{"formula": "the Si adatom on Mo/Si-terminated C11b MoSi2(103)", "case": "ideal cut", "xc": "RPBE + transition-state theory with r²SCAN vibrations", "remark": "the same calculation in r2SCAN missed its lab check on pure metals' adatoms; this ideal face wouldn't be stable in equilibrium", "log10 of the [010]-direction defect diffusion coefficient in cm²/s at 300 °C": -7.5}